Calculated properties

* wurtzite AlN co-doped with Zn (25% of cation sites) and Ta (12.5% of cation sites), stress-free, one quasi-random Al30Zn12Ta6N48 cell, uniform polarization reversal through the layered hexagonal structure: r2SCAN+rVV10 (remark: not checked against measurements) polarization switching barrier 161.6 meV per formula unit, ΔE between final and initial polarization states, E$_{final}$ − E$_{initial}$, with dopants kept on their original sites -5.7 meV per formula unit, switched charge density along c divided by two (P$_{s}$) 127.4 μC/cm2
* wurtzite GaN doped with 25% Sc on the cation sites, stress-free, one quasi-random Ga36Sc12N48 cell, lowest unconstrained path found for polarization reversal in 48 formula units: LDA (remark: not checked against measurements) polarization switching barrier 94.4 meV per formula unit
* polar orthorhombic (Pca21) HfO2 with Ba on 3.12% of the cation sites and compensating vacancies on 1.56% of the O sites, (001) film at 0% biaxial strain, one quasi-random Hf31BaO63 cell, uniform polarization reversal through the tetragonal structure: LDA (remark: not checked against measurements; the tetragonal structure is distorted) polarization switching barrier 72.8 meV per formula unit, ΔE between final and initial polarization states, E$_{final}$ − E$_{initial}$, with dopants kept on their original sites 49.8 meV per formula unit, switched charge density along c divided by two (P$_{s}$) 50.6 μC/cm2
* polar orthorhombic ZrO$_{2}$ (No. 29) with 3.12% of the anions replaced by N and 1.56% of the O sites vacant to balance charge, stress-free, Zr32O61N2 cell, uniform polarization reversal through the tetragonal structure: PBEsol (remark: not checked against measurements) polarization switching barrier 32.0 meV per formula unit, ΔE between final and initial polarization states, E$_{final}$ − E$_{initial}$, with dopants kept on their original sites 11.1 meV per formula unit, switched charge density along c divided by two (P$_{s}$) 49.9 μC/cm2
* wurtzite AlN doped with 33.3% Sc on the cation sites, (0001) film at -2% biaxial strain, one quasi-random Al32Sc16N48 cell, lowest unconstrained path found for polarization reversal in 48 formula units: PBEsol (remark: not checked against measurements) polarization switching barrier 67.8 meV per formula unit
* Pca2₁ ZrO$_{2}$ with Lu on 12.5% and Ta on 12.5% of the cation sites, stress-free, one quasi-random Zr24Lu4Ta4O64 cell, lowest unconstrained path found for polarization reversal in 32 formula units: r2SCAN+rVV10 (remark: not checked against measurements) polarization switching barrier 29.3 meV per formula unit
* polar orthorhombic (Pca21) ZrO2 with Ga on 6.25% of the cation sites and compensating vacancies on 1.56% of the O sites, stress-free, one quasi-random Zr30Ga2O63 cell, lowest unconstrained path found for polarization reversal in 32 formula units: r2SCAN (remark: not checked against measurements) polarization switching barrier 22.1 meV per formula unit
* ZrO$_{2}$:Ca (Pca2₁, 3.12% cation-site substitution, 1.56% of O sites vacant for charge balance), stress-free, one quasi-random Zr31CaO63 cell, uniform polarization reversal through the tetragonal structure: PBEsol (remark: not checked against measurements) polarization switching barrier 30.8 meV per formula unit, ΔE between final and initial polarization states, E$_{final}$ − E$_{initial}$, with dopants kept on their original sites 12.7 meV per formula unit, switched charge density along c divided by two (P$_{s}$) 49.3 μC/cm2
* polar orthorhombic (Pca21) Hf0.5Zr0.5O2 with Cd on 9.38% of the cation sites and compensating vacancies on 4.69% of the O sites, stress-free, one quasi-random Zr15Hf14Cd3O61 cell, uniform polarization reversal with oxygen crossing the cation planes, through Pbcm: r2SCAN+rVV10 (remark: not checked against measurements; the polar phase is strongly distorted; a more distorted form of the stress-free polar phase is lower) polarization switching barrier 183.8 meV per formula unit, ΔE between final and initial polarization states, E$_{final}$ − E$_{initial}$, with dopants kept on their original sites 52.3 meV per formula unit, switched charge density along c divided by two (P$_{s}$) 71.8 μC/cm2
* Hf$_{0.5}$Zr$_{0.5}$O$_{2}$ in the polar orthorhombic Pca2_1 phase, (001) film at +2% biaxial strain, one quasi-random Hf16Zr16O64 cell, lowest unconstrained path found for polarization reversal in 32 formula units: r2SCAN (remark: not checked against measurements; the path passes a structure below both polar states; its saddle is one of uniform reversal) polarization switching barrier 12.5 meV per formula unit
* polar orthorhombic (Pca21) ZrO2 with Be on 3.12% of the cation sites and compensating vacancies on 1.56% of the O sites, stress-free, one quasi-random Zr31BeO63 cell, uniform polarization reversal with the polar and spacer layers swapping roles: r2SCAN (remark: not checked against measurements) polarization switching barrier 25.3 meV per formula unit, ΔE between final and initial polarization states, E$_{final}$ − E$_{initial}$, with dopants kept on their original sites -5.4 meV per formula unit, switched charge density along c divided by two (P$_{s}$) 44.6 μC/cm2
* HfO$_{2}$:Ca (Pca2₁, 3.12% cation-site substitution, 1.56% of O sites vacant for charge balance), (111) film at -2% biaxial strain, one quasi-random Hf31CaO63 cell, uniform polarization reversal with the polar and spacer layers swapping roles: r2SCAN (remark: not checked against measurements) polarization switching barrier 57.6 meV per formula unit, ΔE between final and initial polarization states, E$_{final}$ − E$_{initial}$, with dopants kept on their original sites 26.7 meV per formula unit, switched charge density along c divided by two (P$_{s}$) 51.0 μC/cm2